DFT results

r2SCAN on HSE06 geometries predicts that the ($\mathrm{Si_{Hf}}$ + $\mathrm{Si_{Hf}}$) complex in monoclinic hafnium(IV) oxide (charge -1, spin 1/2, about C1 symmetry, nucleus: O with 3 Hf at 2.11 to 2.21 Å, 2.59 Å from the atom with the most spin) (remark: this charge is never the stable one; in a test radical the isotropic part was over 25% off the all-electron value) has a ¹⁷O A$_{iso}$ of -43.5 MHz and an electron–nuclear dipolar coupling constant T for ¹⁷O (A∥ = A$_{iso}$ + 2T) of -6.72 MHz.
HSE gives the ($\mathrm{Cu_{i}}$ + $\mathrm{N_{O}}$) complex in alpha-aluminum(III) oxide (charge +1, spin 1/2, about C1 symmetry, nucleus: O with 4 Al at 1.92 to 2.09 Å and 1 Cu at 2.04 Å, 2.04 Å from the atom with the most spin, mean of 2 alike) a ¹⁷O A$_{iso}$ of -15.6 MHz, an electron–nuclear dipolar coupling constant T for ¹⁷O (A∥ = A$_{iso}$ + 2T) of -6.15 MHz, a C$_Q$(¹⁷O) of 1.80 MHz, an asymmetry parameter of the electric-field-gradient (EFG) tensor of 0.40, a net spin within the atom's Voronoi cell of 0.028 electrons and a l = 0 projected spin population in the atom's PAW sphere of 0.002 electrons.
HSE predicts that the ($\mathrm{Hf_{Si}}$ + $\mathrm{Ge_{Si}}$) complex in alpha-quartz silicon(IV) oxide (charge -1, spin 1/2, about C1 symmetry, nucleus: O with 1 Si at 1.59 Å and 1 Ge at 1.81 Å, 1.81 Å from the atom with the most spin) (remark: a lower, rearranged state exists) has a ¹⁷O A$_{iso}$ of -52.2 MHz, an electron–nuclear dipolar coupling constant T for ¹⁷O (A∥ = A$_{iso}$ + 2T) of -7.13 MHz, a C$_Q$(¹⁷O) of -5.35 MHz, an asymmetry parameter of the electric-field-gradient (EFG) tensor of 0.46, a net spin within the atom's Voronoi cell of 0.045 electrons and a l = 0 projected spin population in the atom's PAW sphere of 0.006 electrons.
PBEsol on HSE06 geometries predicts that a $\mathrm{Os_{Mg}}$ center in rock-salt magnesium monoxide (charge +2, spin 1, about D4h symmetry, nucleus: O with 6 Mg at 2.09 to 2.13 Å, 3.62 Å from the atom with the most spin, mean of 8 alike) has a ¹⁷O A$_{iso}$ of -0.41 MHz, an electron–nuclear dipolar coupling constant T for ¹⁷O (A∥ = A$_{iso}$ + 2T) of -0.23 MHz, a C$_Q$(¹⁷O) of 0.09 MHz and a net spin within the atom's Voronoi cell of 0.002 electrons.
DD-PBE0 on HSE06 geometries predicts that the ($\mathrm{Ti_{Hf}}$ + $\mathrm{F_{O}}$) complex in hafnium zirconate (space group Pc) (polar orthorhombic phase, Hf and Zr in alternate (001) planes, charge +2, spin 1/2, on the O site with 1 Hf and 2 Zr at a mean 2.11 Å, about C1 symmetry, nucleus: O with 1 Ti at 1.88 Å, 1 Zr at 2.28 Å and 1 Hf at 2.53 Å, 2.22 Å from the atom with the most spin) has a ¹⁷O A$_{iso}$ of -47.4 MHz, an electron–nuclear dipolar coupling constant T for ¹⁷O (A∥ = A$_{iso}$ + 2T) of -63.7 MHz, a C$_Q$(¹⁷O) of -5.63 MHz and a net spin within the atom's Voronoi cell of 0.401 electrons.
r2SCAN on HSE06 geometries gives the ($\mathrm{Ta_{Zr}}$ + $\mathrm{Ca_{Zr}}$) complex in monoclinic zirconium(IV) oxide (charge -2, spin 1/2, about C1 symmetry, nucleus: O with 1 Ta at 2.03 Å and 2 Zr at 2.08 to 2.14 Å, 2.03 Å from the atom with the most spin) (remark: in a test radical the isotropic part was over 25% off the all-electron value) a ¹⁷O A$_{iso}$ of 0.20 MHz and an electron–nuclear dipolar coupling constant T for ¹⁷O (A∥ = A$_{iso}$ + 2T) of -2.35 MHz.
HSE predicts that the ($\mathrm{Si_{La}}$ + $\mathrm{N_{O}}$) complex in hexagonal lanthanum sesquioxide (charge +3, spin 1/2, on the O site with 4 La at a mean 2.39 Å, about C1 symmetry, nucleus: O with 1 N at 1.36 Å and 4 La at 2.71 to 3.03 Å, 1.36 Å from the atom with the most spin) has a ¹⁷O A$_{iso}$ of -28.6 MHz, an electron–nuclear dipolar coupling constant T for ¹⁷O (A∥ = A$_{iso}$ + 2T) of -49.0 MHz, a C$_Q$(¹⁷O) of -11.4 MHz, an asymmetry parameter of the electric-field-gradient (EFG) tensor of 0.76, a net spin within the atom's Voronoi cell of 0.279 electrons and a l = 0 projected spin population in the atom's PAW sphere of 0.005 electrons.
DD-PBE0 on HSE06 geometries predicts that N on O's site next to interstitial Ga in beta-Ga2O3 (space group C2/m) (charge +1, spin 1/2, on the O site with 3 Ga at a mean 1.87 Å, about Cs symmetry, nucleus: O with 3 Ga at 1.83 to 1.85 Å, 1.85 Å from the atom with the most spin) (remark: this charge is never the stable one) has a ¹⁷O A$_{iso}$ of -98.7 MHz, an electron–nuclear dipolar coupling constant T for ¹⁷O (A∥ = A$_{iso}$ + 2T) of -8.88 MHz, a C$_Q$(¹⁷O) of 5.69 MHz and a net spin within the atom's Voronoi cell of 0.066 electrons.
r2SCAN on HSE06 geometries predicts that the ($\mathrm{Cu_{Zn}}$ + $\mathrm{Al_{Zn}}$) complex in wurtzite zinc monoxide (space group P6$_3$mc) (charge +1, spin 1/2, about Cs symmetry, nucleus: O with 4 Zn at 1.97 to 1.98 Å, 4.98 Å from the atom with the most spin) (remark: in a test radical the isotropic part was over 25% off the all-electron value) has a ¹⁷O A$_{iso}$ of -1.88 MHz and an electron–nuclear dipolar coupling constant T for ¹⁷O (A∥ = A$_{iso}$ + 2T) of -1.14 MHz.